Calculations on Sr2InGa3O8 (space group R-3m) with DFT (LDA) yield a calculated band gap of 1.86 eV.
With DFT-PBEsol, we obtain for a GeSi<sub>5</sub>(001) slab (space group P2/c) (H-terminated 12.3 Å slab) (remark: doubtful: the cells may differ in a second way, such as a distortion that only some of them made, so their differences needn't come from the stated change) an ionization potential of 4.98 eV.